When FHLi (space group #12) is calculated with DFT-HSE06, the computed band gap is 9.3 eV.

We ran DFT-PBEsol on Ag2CuIn (space group I4/mmm) and found that its formation energy is 0.0 eV/atom.

When AuMg2Zn3 (space group #166) is calculated with PET-OMat-S (machine-learned potential), the formation energy is -0.3 eV/atom.

When Al9Cu2Sr (space group #191) is calculated with DFT-PBEsol, the density of states within about 0.4 eV of the Fermi level is 0.415 states/eV per atom.

When MoNi2Al (space group P4/mmm) is calculated with WC, the density of states within about 0.2 eV of the Fermi level is 0.856 states/eV per atom.

When AlCaCl5FIn (space group #1) is calculated with DFT-r2SCAN, the electron effective mass is 1.07 m_e.

We ran DFT-r2SCAN on AgAlHg2Te4 (space group #121) (under an applied pressure of 6 GPa) (remark: without LO-TO splitting) and found that its highest zone-center phonon is 342 cm-1.

We ran HISS+SOC on GaAl3AsBi3 (space group P3m1) (on the lattice of GaAl3AsSb3) (remark: doubtful) and found that its computed smallest direct gap is 0.366 eV.

When Cl6HgNa2Pb (space group #146) (+1.5% axial strain in the [1-100] direction) is calculated with DFT-PBEsol, the volume is 27 Å³/atom.

We ran DFT-HSE06 on SeSiY2 (space group #141) (remark: doubtful: it includes the strain energy of another functional's geometry) and found that its formation energy is -1.5 eV/atom.

We ran DFT-r2SCAN on Al2TeSe4 (space group I4/m) (+1% biaxial strain in the (001) plane) and found that its energy relative to the unstrained cell is 0.492 meV/atom and its mean in-plane stress, positive in tension is 0.334 GPa.

When BKN2Na2 (space group #139) is calculated with DFT (LDA), the formation energy is -0.9 eV/atom.

We ran MACE-MPA-0 (machine-learned potential) on LaZnSi (space group I-4m2) and found that its shear modulus (Hill average) is 50.81 GPa, its Young's modulus (Hill average) is 122.6 GPa, its elastic constant C11 is 124.5 GPa, its elastic constant C12 is 49.39 GPa, its elastic constant C13 is 33.43 GPa and its elastic constant C33 is 144.4 GPa.

We ran PET-OMat-S (machine-learned potential) on Y2VPt3 (space group R-3m) (remark: without LO-TO splitting) and found that its highest zone-center phonon is 237 cm-1.

We ran MS0 on Mg3BN3 (space group P4/mmm) and found that its electron effective mass is 0.30 m_e.

We ran MACE-MPA-0 (machine-learned potential) on D019 Fe3Sn (space group #194) (+2.4% (0001) biaxial strain) and found that its lowest optical phonon at the zone centre (negative if imaginary) is 65.14 cm⁻¹.